Calculated properties

formula; case; method; remark; reaction energy of the ligand's uptake [eV]
(10-14) FeCl2 surface; reaction Fe(CH3CN)* + CH3CN(g) → Fe(CH3CN)2* at a top Fe atom (originally bonded to 5 Cl), surface area of 1.50 nm² per cell; RPBE//r²SCAN+rVV10; "not checked against measurements; its electronic state is in doubt"; -0.18
HfO2(-111) (monoclinic, fluorinated surface, 18.3 F/nm²); "reaction Hf(acac)2* + F* + Hacac(g) → Hf(acac)3* + HF(g) at a top Hf atom (originally bonded to 6 F; already out on the surface, 6.3 Å from its lattice site), after surface restructuring, in a cell of 1.31 nm²"; RPBE//r²SCAN+rVV10; "not checked against measurements; crowded by its periodic images; the surface has many rebuilt forms, and lower ones may exist; the surface is metastable, as it has a lower form"; 0.99
(110) CuCl surface; reaction Cu* + Cl* + CF3COOH(g) → Cu(CF3COO)* + HCl(g) at a top Cu atom (originally bonded to 3 Cl), surface area of 1.60 nm² per cell; RPBE//r²SCAN+rVV10; "not checked against measurements; the whole slab distorted, so it may not be the real surface"; 1.01
bare bixbyite Y2O3(111); reaction YCl3* + PEt3(g) → YCl3(PEt3)* at a top Y atom (originally bonded to 5 O), 1.94 nm² cell; HSE06-D3(BJ)//r²SCAN+rVV10; "not checked against measurements; a state may be metastable"; -0.67
glassy ZrF4; reaction Zr(C2H5)* + F* + C2H6(g) → Zr(C2H5)2* + HF(g) at a top Zr atom (originally bonded to 6 F), surface area of 1.39 nm² per cell; r²SCAN+rVV10; "not checked against measurements; one site of one small amorphous model"; 2.63
CrF3(01-12) at its fivefold site; reaction Cr(CH3)* + F* + Al(CH3)3(g) → Cr(CH3)2* + AlF(CH3)2(g) at a top Cr atom (originally bonded to 5 F), 1.27 nm² cell; rev-vdW-DF2//r²SCAN+rVV10; "not checked against measurements; a state may be metastable; its electronic state is in doubt"; 0.16
Ni(111) surface with an adatom; reaction Ni* + Hhfac(g) → Ni(hfac)* + 0.5 H2(g) at the added Ni atom (originally bonded to 3 Ni), surface area of 1.30 nm² per cell; r²SCAN+rVV10; not checked against measurements; -2.43
sixfold-coordinated site on GaF3(01-12); reaction Ga(acac)2* + F* + Sn(acac)2(g) → Ga(acac)3* + SnF(acac)(g) at a top Ga atom (originally bonded to 6 F), surface area of 2.01 nm² per cell; RPBE//r²SCAN+rVV10; "not checked against measurements; a state may be metastable"; 1.05
CuI(110); reaction Cu* + PMe3(g) → Cu(PMe3)* at a top Cu atom (originally bonded to 3 I), 1.52 nm² cell; HSE06-D3(BJ)//r²SCAN+rVV10; "not checked against measurements; includes a rearrangement of the surface"; -1.39
fluorinated (111) surface of cubic bixbyite In2O3, 3.4 F atoms/nm²; reaction InI2* + F* + SiI4(g) → InI3* + SiFI3(g) at a top In atom (originally bonded to 3 O and 3 F), surface area of 1.78 nm² per cell; ωB97M-V//r²SCAN+rVV10; "not checked against measurements; a state may be metastable"; -0.96
(100) LiF surface; reaction Li* + PEt3(g) → Li(PEt3)* at a top Li atom (originally bonded to 5 F), surface area of 1.18 nm² per cell; RPBE//r²SCAN+rVV10; not checked against measurements; 0.23
(100) HfF4 surface; reaction Hf(OH)2* + F* + H2O(g) → Hf(OH)3* + HF(g) at a top Hf atom (originally bonded to 6 F), surface area of 1.52 nm² per cell; ωB97M-V//r²SCAN+rVV10; not checked against measurements; 0.29
β-PbF2 (111) surface; reaction Pb* + TMEDA(g) → Pb(TMEDA)* (TMEDA = tetramethylethylenediamine) at a top Pb atom (originally bonded to 7 F), surface area of 1.35 nm² per cell; ωB97M-V//r²SCAN+rVV10; not checked against measurements; -1.10
glassy HfOF2; reaction HfI2* + F* + HI(g) → HfI3* + HF(g) at a top Hf atom (originally bonded to 6 F), surface area of 1.39 nm² per cell; ωB97M-V//r²SCAN+rVV10; "not checked against measurements; a state may be metastable; one site of one small amorphous model"; 0.60
α-AlF3(01-12) at its sixfold-coordinated site; reaction Al* + F* + Sn(acac)2(g) → Al(acac)* + SnF(acac)(g) at a top Al atom (originally bonded to 6 F), surface area of 1.92 nm² per cell; RPBE//r²SCAN+rVV10; not checked against measurements; -0.81
fluorinated α-Al2O3(0001) with 10.2 F/nm²; reaction Al* + F* + SiBr4(g) → AlBr* + SiFBr3(g) at a top Al atom (originally bonded to 3 F and 3 O), after surface restructuring, in a cell of 1.37 nm²; ωB97M-V//r²SCAN+rVV10; "not checked against measurements; the surface has many rebuilt forms, and lower ones may exist"; -0.60
(001) CuCl2 surface; reaction Cu(OiPr)* + Cl* + iPrOH(g) → Cu(OiPr)2* + HCl(g) at a top Cu atom (originally bonded to 4 Cl), surface area of 1.67 nm² per cell; RPBE//r²SCAN+rVV10; "not checked against measurements; a lower magnetic state may exist; a state may be metastable; its electronic state is in doubt"; 1.47
HfF4(100) slab with one more HfF4 unit; reaction Hf* + F* + Si(CH3)3(OCH3)(g) → Hf(OCH3)* + SiF(CH3)3(g) at the added Hf atom (originally bonded to 6 F), surface area of 1.52 nm² per cell; ωB97M-V//r²SCAN+rVV10; not checked against measurements; -0.56
clean h-La2O3(0001); reaction La(acnac)* + Hacnac(g) → La(acnac)2* + H* (on O) (acnac = 4-iminopent-2-en-2-olate) at a top La atom (originally bonded to 6 O), surface area of 1.20 nm² per cell; rev-vdW-DF2//r²SCAN+rVV10; "not checked against measurements; crowded by its periodic images"; -1.44
uncovered (110) surface of GeO2 in the rutile structure; reaction Ge(acac)* + Hacac(g) → Ge(acac)2* + H* (on O) at a top Ge atom (originally bonded to 5 O), surface area of 1.43 nm² per cell; r²SCAN+rVV10; "not checked against measurements; a state may be metastable; sensitive to the slab's thickness"; 0.10
chlorinated monoclinic HfO2(-111), with 9.2 Cl per nm²; reaction Hf(OiPr)* + Cl* + iPrOH(g) → Hf(OiPr)2* + HCl(g) at a top Hf atom (originally bonded to 4 O and 3 Cl), 1.31 nm² cell; r²SCAN+rVV10; "not checked against measurements; a state may be metastable; includes the strain of a crowded layer; may include a rearrangement of the surface"; -0.07
bare (-111) surface of monoclinic ZrO2; reaction Zr* + CH3SH(g) → Zr(SCH3)* + H* (on O) at a top Zr atom (originally bonded to 6 O), surface area of 1.33 nm² per cell; r²SCAN+rVV10; not checked against measurements; -1.80
SrF2(111); reaction Sr(acnac)* + F* + Hacnac(g) → Sr(acnac)2* + HF(g) (acnac = 4-iminopent-2-en-2-olate) at a top Sr atom (originally bonded to 7 F), 1.29 nm² cell; ωB97M-V//r²SCAN+rVV10; not checked against measurements; 0.69
LaCl3(10-10); reaction La(OH)2* + Cl* + H2O(g) → La(OH)3* + HCl(g) at a top La atom (originally bonded to 8 Cl), 1.96 nm² cell; ωB97M-V//r²SCAN+rVV10; not checked against measurements; 0.61
GaN (0001) slab carrying 0.75 Cl per top Ga; reaction Ga(HCOO)* + Cl* + HCOOH(g) → Ga(HCOO)2* + HCl(g) at a top Ga atom (originally bonded to 3 N and 2 Cl), surface area of 1.05 nm² per cell; ωB97M-V//r²SCAN+rVV10; "not checked against measurements; a state may be metastable; the polar slab has an unscreened field"; 3.30
NiCl2(10-14) slab with one more NiCl2 unit; reaction Ni* + Cl* + H(Me2amd)(g) → Ni(Me2amd)* + HCl(g) (Me2amd = N,N'-dimethylacetamidinate) at the added Ni atom (originally bonded to 4 Cl), surface area of 1.44 nm² per cell; ωB97M-V//r²SCAN+rVV10; not checked against measurements; -0.76
(010) YF3 surface; reaction Y* + F* + SiBr4(g) → YBr* + SiFBr3(g) at a top Y atom (originally bonded to 8 F), surface area of 1.66 nm² per cell; RPBE//r²SCAN+rVV10; not checked against measurements; -0.13
exposed (100) plane of delta-phase ZnCl2; reaction Zn(PEt3)* + PEt3(g) → Zn(PEt3)2* at a top Zn atom (originally bonded to 4 Cl), surface area of 1.82 nm² per cell; RPBE//r²SCAN+rVV10; not checked against measurements; 0.64
ZnF2(101); reaction Zn* + F* + Hhfac(g) → Zn(hfac)* + HF(g) at a top Zn atom (originally bonded to 5 F), 1.32 nm² cell; ωB97M-V//r²SCAN+rVV10; not checked against measurements; -0.64
AgCl(100); reaction Ag* + CO(g) → Ag(CO)* at a top Ag atom (originally bonded to 4 Cl), 1.81 nm² cell; RPBE//r²SCAN+rVV10; "not checked against measurements; the whole slab distorted, so it may not be the real surface"; -0.07
CdF2(111); reaction Cd* + F* + HCOOH(g) → Cd(HCOO)* + HF(g) at a top Cd atom (originally bonded to 7 F), 1.50 nm² cell; rev-vdW-DF2//r²SCAN+rVV10; "not checked against measurements; a state may be metastable"; -0.19
BaF2(111); reaction Ba* + F* + CH3OH(g) → Ba(OCH3)* + HF(g) at a top Ba atom (originally bonded to 7 F), 1.48 nm² cell; ωB97M-V//r²SCAN+rVV10; not checked against measurements; 0.90